Computed values

Sr4MgFe3O12 (space group Im-3m) | r²SCAN+U | Fe-site field-gradient asymmetry parameter 0.00
YCmV2O8 (space group I-4m2) | r2SCAN meta-GGA | absolute difference between majority- and minority-spin VBM energies 0.87 eV | opposite-spin conduction band edge above the CBM 0.10 eV
Ce2Ir3Be (space group R-3m) | r2SCAN meta-GGA | average volume per atom 17.0 Å3/atom
Sc3Co6Si2 (space group Im-3m) | r2SCAN meta-GGA | net spin moment 0.60 μB/atom
Y4SbAsS2 (space group P2/m) | r2SCAN meta-GGA | absorption cross section per unit volume of a small sphere in water from 400 to 700 nm 13 μm²/μm³ | absorption cross section per unit volume of a small sphere in water from 700 to 1350 nm 19 μm²/μm³
Na3PaPu2Te6 (space group C2/m) | r²SCAN+rVV10 | avg. Bader vol. (Na) 10.2 Å³ | avg. Bader vol. (Pa) 23.6 Å³ | avg. Bader vol. (Pu) 23.9 Å³ | avg. Bader vol. (Te) 48.1 Å³
PbErInCl6 (space group P-31c) | r²SCAN+rVV10 (remark: 4f levels left out) | energy above hull (E_hull) 51 meV atom⁻¹ | ρ_calc 4.08 g/cm³ | spin-orbit-corrected formation energy per atom -1.839 eV/atom
Tl2TeI6 (space group P21/c) | r²SCAN+rVV10 | stiffness coefficient c46 1.3 GPa
CrTiO4(SO4) (space group P1) | HSE06 hybrid DFT | calculated direct band gap 3.09 eV | calculated energy gap including spin-orbit interaction 3.08 eV
MnRuPtZn (space group F-43m) | r2SCAN meta-GGA | spectral position of the reflectivity minimum 420 nm | reflectivity at the dip 51 %
Tl2HgThBr6 (space group R3) | r²SCAN+rVV10 | valence-band hole effective mass within the ab plane 5.2 m_e | c-axis hole effective mass 1.5 m_e
Sr4CaY3Te8 (space group R-3m) | r²SCAN+rVV10 | closest Y–Te contact distance 3.12 Å | closest Ca–Te contact distance 3.14 Å | closest Sr–Te contact distance 3.26 Å